Calculated properties

gaseous RuF5⁺, triplet, cation of: ruthenium pentafluoride
functional: ωB97X-D3(BJ)
ZPVE: 0.352 eV
lowest harmonic wavenumber ν̃_min: 161 cm-1
highest ν_harm: 848 cm-1

gaseous hmds⁻, singlet, anion of: bis(trimethylsilyl)aminyl radical
functional: ωB97X-D3(BJ)
ZPVE: 6.145 eV

gaseous Si(iPr)Cl3⁻, doublet, anion of: trichloro(isopropyl)silane
functional: ωB97X-D3(BJ)
ZPVE: 2.679 eV

gaseous EtC≡CEt⁺, doublet, cation of: 3-hexyne
functional: ωB97X-D3(BJ)
ZPVE: 3.790 eV

gaseous InCl2(OPh)⁺, doublet, cation of: dichloro(phenoxo)indium
functional: ωB97X-D3(BJ)
ZPVE: 2.639 eV

gaseous BClI2⁻, doublet, anion of: chlorodiiodoborane
functional: ωB97X-D3(BJ)
ZPVE: 0.131 eV

gaseous In(NEtMe)2⁺, singlet, cation of: bis(ethylmethylamido)indium
functional: ωB97X-D3(BJ)
remark: the ion is at best metastable
ZPVE: 6.031 eV

gaseous Ta(NH2)4⁻, singlet, anion of: tetraamidotantalum
functional: ωB97X-D3(BJ)
remark: the ion is at best metastable
ZPVE: 2.638 eV

gaseous SiMeF3⁻, doublet, anion of: trifluoro(methyl)silane
functional: ωB97X-D3(BJ)
remark: the ion is at best metastable
ZPVE: 1.186 eV
lowest harmonic wavenumber ν̃_min: 90 cm-1
highest ν_harm: 3124 cm-1

gaseous CF3CHF⁻, singlet, anion of: 1,2,2,2-tetrafluoroethyl radical
functional: ωB97X-D3(BJ)
ZPVE: 0.817 eV
lowest harmonic wavenumber ν̃_min: 124 cm-1
highest ν_harm: 3030 cm-1

gaseous AlH(NMe2)2⁺, doublet, cation of: bis(dimethylamido)hydridoaluminium
functional: ωB97X-D3(BJ)
ZPVE: 4.667 eV

gaseous SnH3(SiMe3)⁺, doublet, cation of: trihydrido(trimethylsilyl)tin
functional: ωB97X-D3(BJ)
ZPVE: 3.567 eV